Simulation summary

ScAl in Pm-3m, H trapped at a vacancy of Sc, H next to 2 Al and 3 Sc by r²SCAN (remark: rough, from a coarse k-mesh) => relaxation volume -8.4 Å³
interstitial H in amorphous InGaZnO4 of low density (5.53 g/cm³), mean over samples by HSE06 (relaxed in HSE06) + transition-state theory with r2SCAN prefactors (remark: a learned potential made the glass; the activation energy is too high, to judge by measurements) => log10 of the defect's diffusivity in cm²/s (at 100 °C, Fermi level at the conduction band minimum, with trapping at charge -1) -19.1, log10 of the defect's diffusivity in cm²/s (at 200 °C, Fermi level at the conduction band minimum, with trapping at charge -1) -15.4, log10 of the defect's diffusivity in cm²/s (at 300 °C, Fermi level at the conduction band minimum, with trapping at charge -1) -13.0, log10 of the defect's diffusivity in cm²/s (at 400 °C, Fermi level at the conduction band minimum, with trapping at charge -1) -11.3
S + Au system (two neutral atoms in free space), lowest-lying state found, central collision (b = 0), energy in the centre-of-mass frame by scalar-relativistic ωB97M-V (remark: not checked against measurements) => distance of closest approach (at 1 eV) 1.733 Å, distance of closest approach (at 3 eV) 1.661 Å, distance of closest approach (at 10 eV) 1.510 Å, distance of closest approach (at 30 eV) 1.311 Å, distance of closest approach (at 100 eV) 1.060 Å, distance of closest approach (at 300 eV) 0.835 Å
gas-phase reaction Hf(CH3)2Cp2 + SiH3OH → Hf(OSiH3)(CH3)2Cp + CpH, second reactant: a molecular model of a lone silanol, in its smallest model; surface modeled: silica by PBE0-D3(BJ)//ωB97X-D3(BJ) (remark: not checked against measurements; part of the path wasn't followed, so the barrier may be higher) => activation enthalpy at 298 K (from separated reactants, singlet path) 60.4 kJ/mol
clean Si(100)-p(2×2) surface with asymmetric dimers, C atom (bonded to 3 H and Al) of intact adsorbed AlHMe2, 0.85 nm⁻² coverage by HSE06 ΔSCF on r2SCAN+rVV10 geometries (remark: not checked against measurements; at best metastable, as a reacted form is lower) => core-level C 1s binding-energy shift (relative to C bonded to 3 H and Al in gaseous AlHMe2) -0.53 eV
monoclinic HfO2 in P21/c, C on O's site next to interstitial H, charge 0, spin 1/2, on the O site with 3 Hf at a mean 2.08 Å, about C1 symmetry, nucleus: O with 4 Hf at 2.15 to 2.26 Å, 2.86 Å from the atom with the most spin by r2SCAN on HSE06 geometries (remark: this charge is never the stable one) => quadrupole coupling eQVzz/h of ¹⁷O -0.66 MHz, net spin on the atom (in its Voronoi cell) 0.034 electrons
gaseous NbCl2⁻, triplet, anion of: niobium dichloride by ωB97M-V//ωB97X-D3(BJ) (remark: the singlet is spin-contaminated, so the true gap is probably about twice this; a ground state's spin is unsure) => electronic energy of the singlet relative to the triplet 0.37 eV
amorphous Ga-Zn-O with Ga:Zn = 5:1, O vacancy (charge +1; the missing O was bonded to 2 Ga and 1 Zn; nearest metals Ga at 1.5 Å, Zn at 2.3 Å, Ga at 2.4 Å, Ga at 3.0 Å and Zn at 3.5 Å) by r²SCAN (remark: not checked against measurements; a learned potential made the glass; this form is never the stable one in HSE06) => standard deviation of the whole ESR pattern from In, Ga and H hyperfine splittings 112.0 mT, standard deviation of the whole ESR pattern from In, Ga and H hyperfine splittings (without the nucleus that adds most) 3.0 mT, participation ratio of the spin (as a share of a cell of about 170 atoms) 0.025
amorphous In-Ga-O with In:Ga = 3:1, O atom (bonded to 4 In; 2.80 Å from the defect) at interstitial H (charge -1; as H on metal; nearest metals In at 1.8 Å, In at 2.2 Å, In at 2.5 Å, In at 3.0 Å and In at 3.1 Å) by HSE06 on r2SCAN geometries (remark: such values missed their lab check; a learned potential made the glass; usually not the lowest form at this charge) => quadrupole coupling C_Q of ¹⁷O 4.70 MHz
the gas-phase ion-pair formation e⁻ + [GaI3]2 → GaI3⁺ + GaI3⁻ + e⁻ by PBE0-D3(BJ)//ωB97X-D3(BJ) (remark: not checked against measurements) => thermochemical threshold energy at 0 K 7.90 eV
substitutional molybdenum on an zirconium site in a-Ni50Zr50, mean of the per-site values by PBEsol on r2SCAN geometries (remark: not checked against measurements; a learned potential made the glass; only 2 sites gave a value) => substitution energy (against bulk Mo and bulk Zr) 0.81 eV
hydroxylated m-ZrO2(-111) (4.5 bridging OH nm⁻²) after exchange of 0.8 OH nm⁻² for Cl, cell area 1.33 nm² by r2SCAN+rVV10 => number of broken back bonds in the cell 0.0
dried amorphous SiO2, with strained, exposed Si and 1.4 free OH per nm², C atom (bonded to 2 H, C and N; one of 3 alike) of intact adsorbed NEt3, coverage 0.69 per nm² by HSE06 ΔSCF on r2SCAN+rVV10 geometries (remark: not checked against measurements; one small patch, and a learned potential made the glass; the surface is metastable, as it has a lower form) => core-level C 1s binding-energy shift (relative to C bonded to 2 H, N and C in gaseous NEt3) 1.07 eV
wurtzite-type GaN with calcium substituted on 8.33% and tantalum on 4.17% of the cation sites, σ = 0, Ga42Ca4Ta2N48 SQS (one configuration), lowest path found for P reversal of 48 f.u., no constraint on the path by r2SCAN+rVV10 (remark: not checked against measurements) => switching barrier 96.1 meV per formula unit
amorphous In-Ga-O with In:Ga = 1:2, O atom (bonded to 3 Ga; 2.94 Å from the defect) at an O vacancy holding one H (charge +1; as H on metal; the missing O was bonded to 2 In and 1 Ga; nearest metals Ga at 1.9 Å, In at 2.2 Å, In at 2.4 Å, Ga at 3.0 Å and Ga at 3.4 Å) by HSE06 on r2SCAN geometries (remark: such values missed their lab check; a learned potential made the glass) => quadrupole coupling C_Q of ¹⁷O 6.44 MHz
organosilicate glass (SiCOH) with two methyl groups to three Si (modelled as Si27C18O45H54), reaction Si-O + HBr → Si-Br + H-O of one molecule with one Si-O bond, at one 1.64 Å bond picked for a low product, with the attacked Si bonded to 3 O and 1 C, and the leaving O to 2 Si at an angle of 134° to the bond, before the molecule comes by r2SCAN+rVV10 (remark: the glass is a bond-switching model) => Bader charge of the attacked Si 3.15 e, Bader charge of the leaving O -1.64 e
Si3≡Si• dangling bond near the HfO2/Si(001) interface, 0.7 Å into the Si from interface 2, the lower (001) face of Si against HfO2, total charge 0, reaction: Si• + NH3 → Si-NH2 + H by RPBE (remark: one path at one site in one model; the released atom ends up bonded, not free; more than one step, with one saddle converged; not checked against measurements) => energy of the transition state relative to the neutral dangling bond alone and NH3 in the gas 1.21 eV
CH3CH2CHC adsorbed on Si-terminated hexagonal MoSi2(10-11) by r2SCAN+rVV10//rev-vdW-DF2 (remark: the same calculation in rev-vdW-DF2 missed its lab check) => formation energy (against CH4(g) and H2(g)) 3.40 eV
one W atom on free-standing monolayer 1H-WSe2 with a vacancy of one W and all its six Se neighbours, where it lands, in a periodic sheet of 74 atoms by HSE06+rVV10 on r2SCAN+rVV10 geometries => highest filled level relative to the vacuum (on the atom's side) -5.44 eV, lowest empty level relative to the vacuum (on the atom's side) -4.36 eV
zincblende GeSi, substitutional Zr on the Ge site (ZrGe), ordered structure, neutral charge state, off-center Zr by PBEsol (partly with r2SCAN force constants) + T-matrix and Boltzmann transport (remark: the same calculation in r2SCAN missed its lab check; from a small supercell, whose images affect the defect strongly; the real, disordered material conducts heat much less well) => threshold defect concentration (lowering the lattice thermal conductivity at 300 K by 10%) 2.7e+18 cm⁻³, threshold defect concentration (lowering the lattice thermal conductivity at 300 K by 50%) 4.1e+19 cm⁻³
a-In–Ga–Zn–O with cation ratio In:Ga:Zn = 1:3:6, O atom (bonded to 2 Ga and 2 Zn at 1.90 to 2.20 Å), defect-free, melt-quenched sample 2 by LAK on r2SCAN geometries (remark: such values missed their lab check; a learned potential made the glass) => quadrupole coupling C_Q of ¹⁷O 3.04 MHz
AlN(0001) with 75% NH2 and 25% NH3 on the top-layer Al sites, C atom (bonded to 3 H and Al; one of 3 alike) of intact adsorbed AlMe3, 1.00 nm⁻² coverage by HSE06 ΔSCF on r2SCAN+rVV10 geometries (remark: not checked against measurements; the slab has an unscreened polarization field) => core-level C 1s binding-energy shift (relative to C bonded to 3 H and Al in gaseous AlMe3) -2.44 eV
wurtzite GaN, N–N complex (N_i–N_i), charge +1, spin 1/2, about C1 symmetry, nucleus: N with 1 N at 1.39 Å and 3 Ga at 1.95 to 2.05 Å, 1.39 Å from the atom with the most spin by HSE => isotropic ¹⁴N hyperfine coupling a 5.20 MHz, axial ¹⁴N hyperfine coupling b (A∥ = a + 2b) 3.11 MHz, quadrupole coupling eQVzz/h of ¹⁴N 4.31 MHz, field-gradient asymmetry η 0.06, net spin on the atom (in its Voronoi cell) 0.052 electrons, net s spin on the atom (in its PAW sphere) 0.002 electrons
H-covered InN(0001) surface, reaction H(g) + H* → H2(g) (abstraction by a radical) at a surface In atom, 75% H coverage of the top-layer atoms, lateral cell area 1.30 nm² by HSE06-D3(BJ)//r2SCAN+rVV10 (remark: r2SCAN+rVV10 missed its lab check on barriers; no saddle was found) => overall barrier (largest rise from any state to a later one, desorption included) 0.18 eV
rutile TiO2 with 2 Sc for Ti and 1 O vacancy in 12 formula units, lowest arrangement found, stress-free, space group Pm, the ideal rutile cell's axes a ≤ b, single domain at 0 K and fixed strain by GGA-PBEsol (remark: the same calculation in r2SCAN+rVV10 missed its lab check; the rutile cell can't hold a distortion that may lower it; the cell is polar, so this may be a frozen ferroelectric's response; undoped rutile TiO2 comes out much too soft) => mean static permittivity 64.4, static permittivity along a 58.2, static permittivity along b 58.2, static permittivity along c 76.7
interstitial O in amorphous In-Ga-Zn oxide (In:Ga:Zn = 3:1:1), at a site where it rests at charge 0 as a peroxide ion, with O bonded to In at 2.19 Å, In at 2.25 Å, and O bonded to Zn at 2.05 Å, In at 2.23 Å, Fermi level at the conduction band minimum, against ½O2 by HISS (remark: a learned potential made the glass; not checked against measurements, and a related check on crystals missed; one site in one model; includes a lasting rearrangement of the glass) => formation energy (charge -2) -1.34 eV
In_4 on bare β-Mo2N-type tetragonal W2N(001), lowest-energy structure found, unreacted with the surface by GGA-PBEsol (remark: the same calculation in r2SCAN+rVV10 missed its lab check; the surface is metastable, as it has a lower form) => binding energy per atom against isolated adatoms (positive if bound) -0.02 eV, energy to detach one atom as an isolated adatom 0.03 eV, binding energy per atom against free atoms (positive if bound) 3.49 eV, energy to split into adsorbed clusters of 2 and 2 atoms 0.60 eV
Ir(111) with one fcc-bound O atom per four top-layer Ir atoms (2×2 periodicity), surface Ir atom (bonded to 9 Ir, and to O of the adsorbate; 1.2 Å below the adsorbate-free surface's top heavy atom; one of 2 alike) beside reacted O3 (split into O2 (on Ir) and O (on Ir)), 0.98 nm⁻² coverage by RPBE ΔSCF on r2SCAN+rVV10 geometries (remark: other products may be lower) => core-level Ir 4f7/2 binding energy (from the Fermi level, calibrated to one measured line) 60.49 eV, core-level Ir 4f7/2 binding-energy shift (relative to the substrate's own line) -0.32 eV
aqueous Si(OH)F2-CH2SiH3 + HF2⁻ reaction (Si-C bond broken, SiC or SiCO cluster model), microsolvated by 3 extra waters, 1 mol/L etchant, associative route by ωB97M-V/C-PCM//B3LYP-D4 (remark: this method missed its lab check) => Gibbs energy of the third intermediate relative to the separated reactants (adduct, 25 °C) 8.8 kJ/mol, Gibbs energy of the fourth transition state relative to the separated reactants (Si-C breaks and H transfer, 25 °C) 113.1 kJ/mol, Gibbs energy of the product complex relative to the separated reactants (25 °C) -101.1 kJ/mol
ferroelectric LiNbO3, substitutional Ta on the Li site (TaLi), using elemental reference phases for the atomic chemical potentials by rev-vdW-DF2 with HSE06 band edges (remark: not checked against measurements) => formation energy with Fermi level in mid gap -4.01 eV, most stable charge with Fermi level in mid gap 4 e
hcp Ru in P63/mmc, V_Ru-mediated Zr_Ru diffusion, path: the lowest for long-range travel by RPBE => migration barrier 2.38 eV
NH precursor or gas species adsorbed on hydroxylated anatase TiO2(001), terminal OH site density 4.7/nm², molecular adsorption, coverage 0.78 nm⁻² by ωB97M-V//r2SCAN+rVV10 (remark: not checked against measurements; the real surface's reconstruction is left out; at best metastable, as a reacted form is lower in r2SCAN+rVV10) => adsorption energy (negative if bound) -1.57 eV